DFT results

Rh₂P(111)/Lu₂Si₂O₇(110) junction by r2SCAN+rVV10 (remark: this method failed a lab check: work of separation) → work of separation 0.99 J m-2
CaS(100) on a CdSiAs₂(110) substrate by r2SCAN+rVV10 with HSE06 band edges → hole barrier from CaS into CdSiAs₂ -1.76 eV, electron barrier from CdSiAs₂ into CaS 0.19 eV
largely disordered AuHf on amorphous Al2O3 with 7 O/nm² between them by r2SCAN with HSE06 band edges (remark: a learned potential made the glass; doubtful) → p-type Schottky barrier 4.623 eV
crystalline W₃Ni on top of a-HfO₂, with 7 O/nm² at the interface by r²SCAN (remark: a learned potential made the glass; this method failed its lab check) → effective gate work function φm,eff 4.642 eV
InP(100)/MgO(100) junction by r2SCAN+rVV10 → work of separation 0.70 J m-2, shortest interatomic distance across the interface 2.27 angstrom, interface dipole potential 1.22 eV
Sb₂Te(0001)/rhombohedral Ga₂O₃(0001) junction by r2SCAN+rVV10 (remark: this method failed a lab check: work of separation) → work of separation 0.45 J m-2
Si₂N₂O(110) (sinoite type)–RuAl(110) interface by r2SCAN+rVV10 → interface distance d_int 1.86 angstrom
YZn3 on Ga2AsP(110) by r²SCAN → energy per unit interface area 0.49 J m-2
TaRu in contact with O-terminated diamond(001) by r²SCAN → energy per unit interface area -2.52 J m-2
crystalline NbC on top of a-ZrO₂, with 4.5 O/nm² at the interface by r2SCAN with HSE06 band edges (remark: a learned potential made the glass; doubtful) → p-type Schottky barrier 3.904 eV
film of NbIr(101) on SnSe(100) (Pnma) by r2SCAN+rVV10 with HSE06 band edges (remark: this method failed a lab check: a barrier's change between two metals on one substrate) → n-type Schottky barrier 0.14 eV, p-type Schottky barrier 0.84 eV
hexagonal CdS(101̄0) on a HfSiO₄(100) substrate by r2SCAN+rVV10 with HSE06 band edges → hole barrier from CdS into HfSiO₄ 3.05 eV, electron barrier from HfSiO₄ into CdS -2.05 eV
GaN covered by a-Hf₀.₆Be₀.₄O₁.₆ by r2SCAN with hybrid band edges (remark: a learned potential made the glass; this method failed a lab check: barrier for electrons) → conduction band offset (CBO, Hf₀.₆Be₀.₄O₁.₆ minus GaN) 1.956 eV
F-43m BN(100) on P4mm BaTiO3(100) by r2SCAN+rVV10 → work of separation 2.94 J m-2, shortest interatomic distance across the interface 1.37 angstrom, interface dipole potential 0.22 eV
YOF(0001)/monolayer GaSe junction by r2SCAN+rVV10 (remark: this method missed its lab check) → static dielectric constant κ of the film's parent bulk crystal perpendicular to the interface 11.3, bulk ε∞ of the film material along the surface normal 3.11
film of Pt₂Si(112) on Si₃Ge(112) [diamond structure (110)] by r2SCAN+rVV10 with HSE06 band edges (remark: this method failed a lab check: a barrier's change between two metals on one substrate) → n-type Schottky barrier 0.33 eV, p-type Schottky barrier 0.49 eV
BeAl₂O₄(101) (olivine type)–CuPd(110) interface by r2SCAN+rVV10 with HSE06 band edges → n-type Schottky barrier 4.92 eV
ZrSiO₄(110)/Mo(110) junction by r2SCAN+rVV10 (remark: an idealized interface; this method failed its lab check) → relaxed-ion A/C of the interface 0.1 m²/F, interface contribution to EOT (relaxed ions) 0.0 angstrom
NiSi₂(110)/Gd₂O₃(110) junction by r2SCAN+rVV10 (remark: this method failed a lab check: work of separation) → work of separation 1.43 J m-2
Ba₂MgWO₆(111)/CaPdF₆(011̄2) junction by r2SCAN+rVV10 → work of separation 1.10 J m-2, shortest interatomic distance across the interface 1.96 angstrom, interface dipole potential -2.67 eV
Pnma Ca2Ge(001) on I222 Ag2BaSnSe4(001) by r2SCAN+rVV10 → work of separation 1.25 J m-2, shortest interatomic distance across the interface 2.50 angstrom, interface dipole potential -1.91 eV
BaF₂(111) (fluorite type)–CuPd(110) interface by r2SCAN+rVV10 (remark: this method failed a lab check: a work of adhesion's change between two substrates) → work of separation 0.64 J m-2, work of adhesion (capped at twice the metal surface energy) 0.64 J m-2, Young–Dupré contact angle 132 deg
film of Ag(110) on In₄Sn₃O₁₂(001) by r2SCAN+rVV10 with HSE06 band edges (remark: this method failed a lab check: a barrier's change between two metals on one substrate) → n-type Schottky barrier -0.19 eV, p-type Schottky barrier 2.97 eV
amorphous SiO2/largely crystalline HfO2 with an oxide layer of 50% Ca and 50% Na by r²SCAN (remark: a learned potential made the glass) → Vth shift -1.185 V, thickness increase 1.787 angstrom, energy difference ΔE per cation relative to the parent oxide crystal -0.980 eV